r²SCAN+rVV10 predicts that Al0.57Ti0.29Hf0.14O1.715 glass (remark: a learned potential made the glass; this method failed its lab check; its conductivities tend to be low) has a thermal conductivity at 100 K from Allen-Feldman theory of 0.463 W/(m·K), a thermal conductivity at 150 K from Allen-Feldman theory of 0.727 W/(m·K), a thermal conductivity at 200 K from Allen-Feldman theory of 0.932 W/(m·K), a thermal conductivity at 250 K from Allen-Feldman theory of 1.09 W/(m·K), a thermal conductivity at 400 K from Allen-Feldman theory of 1.34 W/(m·K) and a thermal conductivity at 500 K from Allen-Feldman theory of 1.42 W/(m·K).
DFT-r2SCAN predicts that amorphous Zr59Hf31Nb10 oxide (remark: a learned potential made the glass) has a dielectric constant κ (static) of 23.632.
r²SCAN+rVV10 gives Si0.73Ca0.27O1.73 glass (remark: a learned potential made the glass) a density of 2.59 g/cm^3.
r²SCAN+rVV10 gives Si0.63Ca0.37OxNy glass (N/(N+O) = 0.52) (remark: a learned potential made the glass) a specific heat capacity in the harmonic approximation at 500 K of 0.902 J/(g K) and a specific heat capacity in the harmonic approximation at 600 K of 0.953 J/(g K).
r²SCAN+rVV10 gives Zr0.58Ta0.3Si0.12O2.15 glass (remark: a learned potential made the glass; this method failed its lab check; its conductivities tend to be low) a thermal conductivity at 600 K from Allen-Feldman theory of 1.04 W/(m·K).
r²SCAN+rVV10 gives Ge22In13Se65 glass (remark: a learned potential made the glass; this method failed its lab check; its conductivities tend to be low) a diffuson thermal conductivity (Allen-Feldman) at 300 K of 0.163 W/(m·K) and a thermal diffusivity a (T = 300 K) of 0.122 mm²/s.
r²SCAN+rVV10 gives amorphous Ge34Sb31Te35 (remark: a learned potential made the glass) a density of 5.682 g/cm^3, a modulus of elasticity of 30.744 GPa, a mean coordination of 3.077, an average nearest-neighbor bond length of 2.722 angstrom and a formation energy of 0.083 eV per atom.
r²SCAN+rVV10 gives Ge32S5Se63 glass (remark: a learned potential made the glass) a density of 4.04 g/cm^3.
r²SCAN+rVV10 predicts that amorphous Si38B34Al28 oxide (remark: a learned potential made the glass; the cells have voids) has an electronic contribution to the dielectric constant of 2.21 and a static dielectric constant κ of 4.25.
r²SCAN+rVV10 gives amorphous Si23Te51Se26 (remark: a learned potential made the glass) an average Z*(Se) of -1.41 e, an average Z*(Si) of 2.26 e and an average Z*(Te) of -0.29 e.
r²SCAN+rVV10 gives Ge15Se50Te35 glass (remark: a learned potential made the glass; this method failed its lab check; its conductivities tend to be low) a diffuson thermal conductivity (Allen-Feldman) at 300 K of 0.125 W/(m·K) and a thermal diffusivity a (T = 300 K) of 0.103 mm²/s.
r²SCAN+rVV10 predicts that B0.46N0.46H0.08 glass (2.595 g/cm3) (remark: a learned potential made the glass; this method failed its lab check; its conductivities tend to be low) has a thermal conductivity at 600 K from Allen-Feldman theory of 2.62 W/(m·K).